Ta3W5 (R32) by TM → E_f 0.04 eV/atom
HfTi2Cr2N5 (R-3m) by BEEF-vdW (remark: not the ground state) → E_f -1.15 eV/atom
Y3Sc2AlN6 (Pmm2) by SCAN (remark: doubtful: it includes the strain energy of another functional's geometry) → E_f -1.84 eV/atom
Sn4ZnTe5 (R-3m) by PET-OMat-S (machine-learned potential) → E_f -0.27 eV/atom
Rb2FeBr5 (I4mm) by PBEsol (remark: not the ground state) → E_f -1.24 eV/atom
Ba2AlSnP (P21/m) by r2SCAN → E_f -0.92 eV/atom
BiSbSe2Te (P3m1) by r2SCAN+D3(BJ) → E_f -0.31 eV/atom
SrAuS2 (R-3m) by r2SCAN (remark: doubtful: the cell's symmetry or starting geometry may have kept it from a lower structure) → E_f -0.98 eV/atom
Pb3SnS3Te (Amm2) by SCAN (remark: doubtful: it includes the strain energy of another functional's geometry) → E_f -0.45 eV/atom
Nb3Mo2VC2N4 (Cm) by HSE06 → E_f -0.61 eV/atom
Hf2ZnAl (Pmmm) by SOGGA → E_f -0.27 eV/atom
Zr3TiBi4 (P3m1) by LDA+SOC (remark: doubtful: it includes the strain energy of another functional's geometry) → E_f -0.26 eV/atom
MgCd2Sc6Al3 (C2/m) by HSE06 → E_f -0.38 eV/atom
Sn2Si4C3Ge3 (Pmm2) by MACE-MPA-0 (machine-learned potential) → E_f 0.32 eV/atom
Cr8Co (I4/mmm) by r2SCAN → E_f 0.31 eV/atom
HgSn2Se3 (I4/mmm) by SCAN → E_f -0.27 eV/atom
LiC2S2 (C2/m) by HSE06 → E_f -0.11 eV/atom
LaGeBi2 (P4/mmm) by LDA → E_f -0.51 eV/atom
In2Ga2As3Sb (Fmm2) by r2SCAN → E_f -0.34 eV/atom
Sb4SeS (P-3m1) by rVV10 → E_f -0.12 eV/atom
Cu2CoPbSe4 (I-42m) by vdW-DF-cx (remark: doubtful: it includes the strain energy of another functional's geometry) → E_f -0.12 eV/atom
LiMnI4 (P2/m) by HSE06 (remark: doubtful: it includes the strain energy of another functional's geometry) → E_f -0.88 eV/atom
PdCu4 (C2/m) by SevenNet-l3i5 (machine-learned potential) → E_f -0.06 eV/atom
Cs2UO2Cl4 (C2/m) by PBEsol → E_f -2.31 eV/atom
Sc3Cu2Hg (P4/mmm) by HSE06 → E_f -0.37 eV/atom
Cs4WO5 (I4) by r2SCAN → E_f -2.06 eV/atom
MgScZr (I4mm) by r2SCAN → E_f -0.05 eV/atom
Sc2AsSbO8 (Cmmm) by AM05 (remark: doubtful: it includes the strain energy of another functional's geometry) → E_f -2.17 eV/atom
In3GaAs2Sb2 (Pmm2) by PBEsol → E_f -0.12 eV/atom
vacancy-ordered double perovskite Rb2PdBr6 (Fm-3m) by r2SCAN+D3(BJ) → E_f -1.35 eV/atom
SrAsP2 (P-1) by HSE06 → E_f -0.69 eV/atom
TaTi3Al8 (Cm) by PET-OMat-S (machine-learned potential) → E_f -0.39 eV/atom